We ran PBEsol at r2SCAN's lattice on a nearest-neighbor N(i)–Fe(Ga) pair in wurtzite GaN (Cs-symmetric defect, net charge -1) and found that its bond length r(N–N) in the defect center is 1.401 angstrom.